Sc diffusion along the coincidence interface of Rh(111) with Al-terminated α-Al2O3(0001), matched at 3:1 surface cells, rotated by 30°, Al2O3 strained by -2.2% and -2.2%
functional: RPBE
remark: the same calculation in r2SCAN missed its lab check; an idealized interface; the cell's two interfaces act on each other across the thin layer
migration energy of the Sc–vacancy pair on Rh sites along [-101]: 1.82 eV
migration energy of the Sc–vacancy pair on Rh sites along [1-21]: 1.82 eV

Sc migration along the fcc Rh Σ11 (113)[1-10] symmetric tilt GB
functional: RPBE
remark: the same calculation in r2SCAN missed its lab check
migration energy of the Sc–vacancy pair on Rh sites along [1-10]: 1.54 eV
migration energy of the Sc–vacancy pair on Rh sites along [33-2]: 2.19 eV